Computed values

CMo2 (space group Pbcn), vacancy-assisted zinc migration, on the Mo site, paired with a V_Mo, axes a < c < b by DFT (r2SCAN) → Q_B(Zn, TS) from Bader charge analysis 0.57 e, Zn magnetic moment at the saddle point 0 μB, V_rel (saddle point) -8.4 Å3, minimum Zn-C distance at the transition state 2.14 Å, minimum Zn-Mo distance at the transition state 2.74 Å
Nb (space group Im-3m), interstitial zinc diffusion by DFT (r2SCAN) → Q_B(Zn, TS) from Bader charge analysis -0.93 e, Zn magnetic moment at the saddle point 0 μB, V_rel (saddle point) 21.5 Å3, minimum Zn-Nb distance at the transition state 2.36 Å
SeZn, defect pair of zinc-site aluminum and zinc-site lithium, in the q = 0 charge state by DFT (r2SCAN) → 2-atom average of the Zn net atomic charge (Bader) at 5.3 Å from the defect center 0.80 e, 2-atom average of the Zn net atomic charge (Bader) at 6.0 Å from the defect center 0.80 e
Rh (space group Fm-3m), cleavage through a sheet of Zn on Rh sites in the (111) plane, Zn coverage 4.0 atoms nm⁻² or 1 per 4 primitive 1×1 cells, no net cell charge, cleavage through a 2.19 Å interlayer gap, Zn on the relaxed free surface after separation by DFT (r2SCAN) (remark: r2SCAN probably overstates the clean faces' magnetism) → Bader charge on Zn 0.45 e, closest Zn-Rh contact 2.69 Å, height of zinc relative to the outermost substrate atom 0.12 Å